## F-terminated monoclinic HfO2(001) (7.6 bridging F/nm²), F atom (in F5Mo; bonded to Mo; F-Mo 1.81 Å; one of 3 alike) of reacted MoF6 (split into F5Mo (on Hf and O) and F (on Hf)), coverage 0.95 per nm²
r²SCAN ΔSCF on r²SCAN+rVV10 geometries results
remark: not checked against measurements; one of several forms of this termination; the surface is metastable, as it has a lower form; other products may be lower; less sure, as electrons probably drifted into a level that the hole pulls down
core-level F 1s binding-energy shift (relative to F bonded to Mo in gaseous MoF6): -1.50 eV
final-state (screening) part of the F 1s shift (relative to F bonded to Mo in gaseous MoF6): -1.53 eV